Simulation summary

## Cu3GaS4 (Pmn21)
r2SCAN results
volume per atom: 17.9 Å³ per atom

## Zr4CuN2 (Cmcm), interstitial C
r2SCAN results
binding energy of an extra carbon atom to the host lattice: -0.28 eV
ΔV on adding one C atom: 6.3 Å^3
C-induced change in net cell magnetic moment (one atom added): 0.00 μ_B

## Mn2NbS6 (R-3)
r²SCAN+rVV10 results
formation energy: -0.88 eV atom⁻¹

## Ba2As2S5 (Pca21)
the study of doping limits (r²SCAN+rVV10, against HSE06's band edges) results
n-type doping limit (E_CBM − E_F): 0.15 eV
E_pin(p-type) − E_VBM: -0.15 eV
doping limit (lesser of n-type and p-type): -0.15 eV